DFT results

CsGa4O(OH)3F8 (space group Pm) was studied in r2SCAN, where its G-modulus equals 55 GPa and its Young's modulus of elasticity equals 137 GPa.
Within r2SCAN, Li2HoYTe4 (space group P2/m) is found to have a G-modulus of 23 GPa and a Young's modulus of elasticity of 58 GPa.
Within r²SCAN+rVV10, Sc5Te6 (space group C2/m) is found to have a G-modulus of 37 GPa and a Young's modulus of elasticity of 91 GPa.
Sc3ZrN (space group R-3m) was studied in r2SCAN, where its G-modulus equals 53 GPa and its Young's modulus of elasticity equals 133 GPa.
Within r2SCAN, NbMo3Co4Si4 (space group P1) is found to have a G-modulus of 167 GPa and a Young's modulus of elasticity of 414 GPa.
Within r2SCAN, Zr2Ti3N6 (space group P-1) is found to have a G-modulus of 154 GPa and a Young's modulus of elasticity of 379 GPa.
TaCo3 (space group P6_3/mmc) was studied in r2SCAN, where its G-modulus equals 107 GPa and its Young's modulus of elasticity equals 274 GPa.
MgAl2Si10O24 (space group P1) was studied in r2SCAN, where its G-modulus equals 21 GPa and its Young's modulus of elasticity equals 46 GPa.
Sr4LaAsSe4 (space group P42/m) was studied in r²SCAN+rVV10, where its G-modulus equals 33 GPa and its Young's modulus of elasticity equals 82 GPa.
Cs3BiS3 (space group P2_13) was studied in r²SCAN+rVV10, where its G-modulus equals 7 GPa and its Young's modulus of elasticity equals 17 GPa.
Within r2SCAN, LuZr2As3 (space group R-3m) is found to have a G-modulus of 69 GPa and a Young's modulus of elasticity of 172 GPa.
Within r2SCAN, AlSi3C3N (space group Pmn21) is found to have a G-modulus of 181 GPa and a Young's modulus of elasticity of 427 GPa.
Within r²SCAN+rVV10, ZnInAlO4 (space group P2/m) is found to have a G-modulus of 71 GPa and a Young's modulus of elasticity of 189 GPa.
MnPdTeO6 (space group P312) was studied in r²SCAN+U, where its G-modulus equals 74 GPa and its Young's modulus of elasticity equals 190 GPa.
Within PBEsol, TaNb3N5 (space group Cm) is found to have a G-modulus of 178 GPa and a Young's modulus of elasticity of 445 GPa.
Within r2SCAN, Rh2Ir2Si3Sb (space group P2_1/c) is found to have a G-modulus of 94 GPa and a Young's modulus of elasticity of 243 GPa.